Simulation summary

compound & case & theory & remark & enthalpy at 298 K relative to the separated reactants [kJ/mol] \\
\hline
product complex of the gas-phase abstraction Ti(CH3)2Cp2 + O → Ti(CH2)(CH3)Cp2 + OH & spin triplet & ωB97M-V//ωB97X-D3(BJ) & not checked against measurements & -43.9 \\